* W2AlSi3 (P4mm): r2SCAN ρ_ph(300 K) in the ab plane 18.71 μΩ·cm, phonon-limited resistivity along the c axis at room temperature 56.13 μΩ·cm, electron-phonon mass enhancement parameter λ 0.271, average distance an electron travels between collisions at room temperature 8.275 nm
* Nb2Ge3 (I4/mmm), in the unit cell of W2Ge3: PBEsol ρ_ph(300 K) in the ab plane 56.33 μΩ·cm, phonon-limited resistivity along the c axis at room temperature 25.10 μΩ·cm, electron-phonon mass enhancement parameter λ 0.626, average distance an electron travels between collisions at room temperature 4.207 nm
* HfPd2Cu (I4/mmm): r2SCAN ρ_ph(300 K) in the ab plane 11.77 μΩ·cm, phonon-limited resistivity along the c axis at room temperature 8.707 μΩ·cm, electron-phonon mass enhancement parameter λ 0.186, average distance an electron travels between collisions at room temperature 13.77 nm
* Mo3Nb2Ti (P4/mmm): r2SCAN ρ_ph(300 K) in the ab plane 14.20 μΩ·cm, phonon-limited resistivity along the c axis at room temperature 17.56 μΩ·cm, electron-phonon mass enhancement parameter λ 0.881, average distance an electron travels between collisions at room temperature 4.631 nm
* α-molybdenum monoboride: PBEsol ρ_ph(300 K) in the ab plane 12.09 μΩ·cm, phonon-limited resistivity along the c axis at room temperature 16.00 μΩ·cm, electron-phonon mass enhancement parameter λ 0.382, average distance an electron travels between collisions at room temperature 8.422 nm; vs expt.: resistivity 45 μΩ cm (α, 298 K)
* HfTaInAl (P4mm): r2SCAN ρ_ph(300 K) in the ab plane 14.59 μΩ·cm, phonon-limited resistivity along the c axis at room temperature 25.44 μΩ·cm, electron-phonon mass enhancement parameter λ 0.266, average distance an electron travels between collisions at room temperature 10.57 nm
* ZnZrTi2 (P4mm): r2SCAN ρ_ph(300 K) in the ab plane 51.39 μΩ·cm, phonon-limited resistivity along the c axis at room temperature 90.89 μΩ·cm, electron-phonon mass enhancement parameter λ 0.806, average distance an electron travels between collisions at room temperature 2.251 nm
* AuV2C (R-3m): r2SCAN ρ_ph(300 K) in the ab plane 16.11 μΩ·cm, phonon-limited resistivity along the c axis at room temperature 28.10 μΩ·cm, electron-phonon mass enhancement parameter λ 0.337, average distance an electron travels between collisions at room temperature 6.797 nm
* Nb4InB2P (P-6m2): PBEsol (remark: doubtful) ρ_ph(300 K) in the ab plane 39.95 μΩ·cm, phonon-limited resistivity along the c axis at room temperature 33.89 μΩ·cm, electron-phonon mass enhancement parameter λ 0.176, average distance an electron travels between collisions at room temperature 15.55 nm
* AlMgCu6 (P-6m2): r2SCAN ρ_ph(300 K) in the ab plane 6.299 μΩ·cm, phonon-limited resistivity along the c axis at room temperature 3.966 μΩ·cm, electron-phonon mass enhancement parameter λ 0.259, average distance an electron travels between collisions at room temperature 19.73 nm
* Zr2CO (R-3m), uniaxial strain ∥ [0001]: +0.5%: PBEsol ρ_ph(300 K) in the ab plane 11.81 μΩ·cm, phonon-limited resistivity along the c axis at room temperature 32.46 μΩ·cm, electron-phonon mass enhancement parameter λ 0.450, average distance an electron travels between collisions at room temperature 7.988 nm
* CuCaBaGe (R3m): r2SCAN ρ_ph(300 K) in the ab plane 53.45 μΩ·cm, phonon-limited resistivity along the c axis at room temperature 155.8 μΩ·cm, electron-phonon mass enhancement parameter λ 0.395, average distance an electron travels between collisions at room temperature 4.155 nm
* YZrSnC (P-6m2), on the lattice of ScZrSnC: PBEsol ρ_ph(300 K) in the ab plane 11.62 μΩ·cm, phonon-limited resistivity along the c axis at room temperature 99.62 μΩ·cm, electron-phonon mass enhancement parameter λ 0.219, average distance an electron travels between collisions at room temperature 12.71 nm
* CoMoSi (P-62m): r2SCAN (remark: doubtful) ρ_ph(300 K) in the ab plane 111.3 μΩ·cm, phonon-limited resistivity along the c axis at room temperature 120.2 μΩ·cm, electron-phonon mass enhancement parameter λ 0.313, average distance an electron travels between collisions at room temperature 2.411 nm
* Sn2MoSc3N2 (P3m1): r2SCAN ρ_ph(300 K) in the ab plane 24.23 μΩ·cm, phonon-limited resistivity along the c axis at room temperature 197.8 μΩ·cm, electron-phonon mass enhancement parameter λ 0.478, average distance an electron travels between collisions at room temperature 6.812 nm
* MgZn2Rh4Ti (P4/mmm), in the unit cell of TiRh4Zn2Al: r2SCAN ρ_ph(300 K) in the ab plane 8.533 μΩ·cm, phonon-limited resistivity along the c axis at room temperature 8.530 μΩ·cm, electron-phonon mass enhancement parameter λ 0.186, average distance an electron travels between collisions at room temperature 16.18 nm
* Ru2LaAsP (I4mm): r2SCAN ρ_ph(300 K) in the ab plane 95.12 μΩ·cm, phonon-limited resistivity along the c axis at room temperature 30.98 μΩ·cm, electron-phonon mass enhancement parameter λ 0.845, average distance an electron travels between collisions at room temperature 2.686 nm
* Mo2Ir (I4/mmm): PBEsol ρ_ph(300 K) in the ab plane 9.551 μΩ·cm, phonon-limited resistivity along the c axis at room temperature 15.64 μΩ·cm, electron-phonon mass enhancement parameter λ 0.399, average distance an electron travels between collisions at room temperature 9.047 nm
* ordered TaIn0.5Al0.5 (I-4m2): r2SCAN ρ_ph(300 K) in the ab plane 45.73 μΩ·cm, phonon-limited resistivity along the c axis at room temperature 19.04 μΩ·cm, electron-phonon mass enhancement parameter λ 0.529, average distance an electron travels between collisions at room temperature 4.675 nm
* Ta2Ru (P-3m1): PBEsol ρ_ph(300 K) in the ab plane 13.46 μΩ·cm, phonon-limited resistivity along the c axis at room temperature 11.86 μΩ·cm, electron-phonon mass enhancement parameter λ 0.302, average distance an electron travels between collisions at room temperature 12.68 nm
* W5NbTa2 (P-4m2): r2SCAN ρ_ph(300 K) in the ab plane 4.509 μΩ·cm, phonon-limited resistivity along the c axis at room temperature 4.572 μΩ·cm, electron-phonon mass enhancement parameter λ 0.199, average distance an electron travels between collisions at room temperature 20.47 nm
* CdNi6Ta (P4/mmm), in the unit cell of TaNi6In: r2SCAN ρ_ph(300 K) in the ab plane 15.74 μΩ·cm, phonon-limited resistivity along the c axis at room temperature 33.55 μΩ·cm, electron-phonon mass enhancement parameter λ 0.135, average distance an electron travels between collisions at room temperature 11.94 nm
* YCuAs (P-6m2): PBEsol ρ_ph(300 K) in the ab plane 32.63 μΩ·cm, phonon-limited resistivity along the c axis at room temperature 47.78 μΩ·cm, electron-phonon mass enhancement parameter λ 0.478, average distance an electron travels between collisions at room temperature 4.427 nm
* SnV3C2 (P6_3/mmc), in the unit cell of V3AlC2: PBEsol ρ_ph(300 K) in the ab plane 24.50 μΩ·cm, phonon-limited resistivity along the c axis at room temperature 66.26 μΩ·cm, electron-phonon mass enhancement parameter λ 0.584, average distance an electron travels between collisions at room temperature 3.335 nm